DFT results

| formula | space group | theory | bare Drude plasma energy [eV] | lowest unscreened intraband plasma energy over electric-field directions [eV] | energy of the lowest-lying plasmon [eV] | LSPR quality factor −ε′/ε″ (λ = 633 nm) | total solar absorptance of an opaque surface [%] | visible light transmittance of a 10 nm film [%] |
|---|---|---|---|---|---|---|---|---|
| Ge5AsTe4 | I4/mmm | r2SCAN+rVV10 | 4.84 | 2.33 | 5.69 | 0.85 | 25 | 9 |